The Va$_{C}$-Sn$_{C}$ complex in diamond (C) (net spin 1 μB at charge +1 and 2 μB at charge 0) was studied in HSE (remark: from an extrapolated curve; such barriers missed their lab check, and real ones can be far lower), where its classical activation energy for hole capture at charge 0, from the CC diagram equals 2.07 eV. Within r²SCAN, Re diffusing along the (10$\bar{1}$1)[1$\bar{2}$10] STGB of hcp Ru (remark: this method missed its lab check) is found to have an activation energy for diffusion along [1$\bar{2}$10] (including any defect formation energy) of 3.96 eV, an activation energy for diffusion along [10$\bar{1}$$\bar{2}$] (including any defect formation energy) of 4.57 eV, a change in diffusion activation energy from bulk to boundary (direction of lowest activation energy) of -1.34 eV and an activation energy in the easiest direction minus the bulk value, plus the segregation energy of -1.41 eV. Within r²SCAN, Bi on Ge's site next to C on Ge's site in diamond-cubic Ge (Fd-3m) (at the measured lattice, charge -1, C3v symmetry, local vibrational mode: the highest of 2, 2-fold degenerate) (remark: the structure may be metastable in r2SCAN; may depend on the cell's size and k-points) is found to have a harmonic vibrational frequency shift on substituting ¹³C for the defect's ¹²C of -21.3 cm^-1. W$_{Ga}$ in monoclinic Ga$_2$O$_3$ (charge +1, spin 1, on the Ga site with 6 O at a mean 2.00 Å, about C1 symmetry, nucleus: Ga with 6 O at 1.91 to 2.13 Å, 3.13 Å from the atom with the most spin) was studied in HSE (remark: the isotropic part lacks core polarization), where its principal value of A(⁶⁹Ga) closest to zero equals 96.5 MHz, its ⁶⁹Ga principal hyperfine coupling constant (second largest in magnitude) equals 96.8 MHz and its ⁶⁹Ga A-tensor eigenvalue of largest magnitude equals 101 MHz. An ordered monolayer of the carboxylic acid C12H24O3 (R-COOH → RCOO* + H*, R = 11-hydroxyundecyl, H* on a surface anion) on pristine (10$\bar{1}$0) surface of wurtzite ZnO (3.98 molecules per nm², 2 per cell) was studied in rev-vdW-DF2 (remark: this kind of calculation missed its lab check), where its d$_{SAM}$ (top uncoated-surface atom to top adsorbate atom, excl. H) equals 12.1 Å. Within transition-state theory on HSE06-D3(BJ)//r2SCAN+rVV10, the ligand transfer F* + Zn(CH3)2 → CH3* + ZnF(CH3), which hands CH3 to a top Al atom (originally bonded to 2 O and 2 F) on fluorinated (0001)-oriented alpha-phase Al$_2$O$_3$, fluorine areal density 10.2×10¹⁴ cm⁻² (1.37 nm² cell) (remark: r2SCAN+rVV10 missed its lab check on barriers; the products lie above the transition state; the starting site has a lower form) is found to have a lg(k/s⁻¹) at 150 °C, reactant already adsorbed of 10.7, a lg(k/s⁻¹) at 250 °C, reactant already adsorbed of 10.9 and a lg(k/s⁻¹) at 350 °C, reactant already adsorbed of 11.1. Within HSE06 band edges on the r2SCAN+rVV10 line-up, a shorted capacitor of polar (Pca21) HfO2 (111) between V(111) electrodes (6 cation planes thick, bcc V strained to fit the film, abrupt single-domain model, polarization counted from cubic fluorite) (remark: this method missed its lab check; an electrode reconstructed) is found to have an electron Schottky barrier height with polarization pointing away from the interface of 1.70 eV, an n-type Schottky barrier with polarisation pointing towards the interface of 1.88 eV, a Φ$_p$ (P pointing away from the interface) of 4.42 eV and a hole Schottky barrier height with polarization pointing toward the interface of 4.24 eV. Within ωB97X-D3(BJ), the complex between the products Pt(CH$_3$O)F$_5$ and HF of the gas-phase PtF$_6$ + CH$_3$OH protolysis (triplet) is found to have a r(H–F) for the bond made in the reaction of 0.94 Å and a MBO(H–F) for the bond formed during the reaction of 0.91. The etch step (*N)SiF3 + HF(g) + HF(g) → *NH + HF(g) + SiF4(g) (HF breaking the last Si-N back bond, with a second HF as the proton's relay; once the site has reacted with 2 HF; the site also has a dative bond) on β-Si3N4(0001) with 6.0 NH2 and 6.0 NH per nm² (1.50 nm² cell) was studied in ωB97M-V//r2SCAN+rVV10 (remark: not checked against measurements; the reference surface relaxed to a lower form), where its reaction energy at infinite separation of both reactants and products equals -0.56 eV, its reaction energy before product desorption, relative to the separated reactants equals -1.94 eV and its total desorption energy of both gaseous products equals 1.38 eV. The reaction Ta-O + CH3OH → Ta-OCH3 + H-O of one molecule with one Ta-O bond in amorphous Ta2O5 (at one 1.84 Å bond picked as typical, with the attacked Ta bonded to 6 O, and the leaving O to 2 Ta at an angle of 145° to the bond) was studied in PBE0-D3(BJ) on r2SCAN+rVV10 geometries (remark: barely checked against measurements; a learned potential made the glass; other bonds change too; probably about 0.2 eV too low, to judge by coupled cluster on molecules; the search is unsure in glasses with a metal; includes the molecule's move from another atom, where it may react more easily; the attacked bond doesn't fully break; a higher saddle may lie on the way; the search may have missed a lower form), where its E$_{act}$ with respect to the molecule's most favorable state next to the bond equals 1.28 eV. Within TASK on r2SCAN+rVV10 geometries, the IrO$_2$/o-Hf$_{0.5}$Zr$_{0.5}$O$_2$/IrO$_2$ stack in short circuit ((001)-oriented Pca2_1 film, O-terminated (100) electrodes) (8 cation planes thick, ordered alloy, rutile IrO2 strained to fit the film, abrupt single-domain model, polarization counted from cubic fluorite, with 1/2 O added and 1/2 H added for each outermost cation at its top interface, at the bottom electrode) (remark: the same calculation in r2SCAN+rVV10 missed its lab check; sensitive to spin; includes any change in the interface's bonding) is found to have an electron barrier change ΔΦ$_n$ upon polarization switching (away from the electrode minus toward it) of 2.12 eV. Within PBEsol on r2SCAN geometries, vacancy-mediated magnesium diffusion in Al$_2$Au (No. 225) (on Al's site, paired with a vacancy of Al) (remark: not checked against measurements; activation energies built on it missed their lab check) is found to have a migration barrier in all three dimensions of 1.04 eV and a highest saddle-point energy for solute jumps, relative to the most stable solute–vacancy pair of 0.63 eV. Interstitial zinc (Zn$_{i}$) diffusion in alpha-CaF$_2$ (path: the lowest for long-range travel, charge 0) was studied in r²SCAN (remark: an unconfirmed saddle; not checked against measurements), where its E$_{mig}$ equals 1.08 eV, its migration volume ΔV$_m$ = ∂E$_m$/∂P equals 1.0 Å³, its rate of change of the diffusion barrier with equibiaxial tensile strain in the (001) plane, lowest value over orientations equals -30 meV/%, its dE_m/dε for in-plane biaxial strain, (001) plane (ε > 0 in tension, max. over orientations) equals 3 meV/%, its min. dE_m/dε over orientations (uniaxial stress ∥ [110], tensile ε > 0) equals -43 meV/% and its upper limit over orientations of the slope of hopping barrier versus tensile strain, uniaxial loading along [110] equals 33 meV/%. Within rev-vdW-DF2//r2SCAN+rVV10, the removal of one surface atom as ZrF4(g) on initially bare ZrN(100), after replacing 4.8 N per nm² by 3 F each (0.84 nm² cell) (remark: not checked against measurements; a rebuilt layer, which a real surface needn't reach; an upper bound) is found to have an E$_{removal}$ (easiest site found, any ligands from the surface) of 2.45 eV. Within rev-vdW-DF2 with HSE06 band edges, Ta$_{Sb}$ in orthorhombic S$_3$Sb$_2$ (on the 4c site with 5 S neighbours at a mean 2.70 Å, with the pure elements as reservoirs) (remark: a lower state may be missing; not checked against measurements) is found to have an E$_{form}$ (E$_F$ at midgap) of -1.34 eV and a lowest-formation-energy charge state at midgap of 2 e. an extra Pd atom in hydrogenated amorphous silicon carbonitride (SiCN:H) with 39% H (charge 0, mean over cells' lowest sites) was studied in r²SCAN (remark: not checked against measurements; the glass is a bond-switching model), where its dissolution energy relative to bulk Pd equals 0.83 eV and its E$_{sol}$ vs. isolated Pd atom equals -3.26 eV.